{"compound": "amorphous phase of In-Ga-Zn-O with 3:1:2 cation stoichiometry", "system": "O atom (bonded to 1 In, 1 Ga and 2 Zn; 3.74 Å from the defect) at interstitial H (charge +1; as a hydroxyl; nearest metals Ga at 2.7 Å, In at 2.8 Å, In at 2.8 Å, In at 2.8 Å and Zn at 2.9 Å)", "method": "HSE06 on r²SCAN geometries", "remark": "such values missed their lab check; a learned potential made the glass; includes a lasting rearrangement of the glass", "C_Q (e²qQ/h) of ¹⁷O [MHz]": 3.32}